Calculated properties

## Nb₂WSe₂S₄ (No. 8)
LDA results
remark: doubtful: it includes the strain energy of another functional's geometry
energy of mixing from Nb2WSe6 and Nb2WS6 in the C2/m structure: 6.701 meV/atom